Al substituting for Si at the (011) twin boundary in MnP-type NiSi, one solute atom per 0.66 nm²; RPBE (remark: not checked against measurements); minimum segregation energy over all sites, relative to a substitutional site in bulk NiSi (negative if bound): 0.06 eV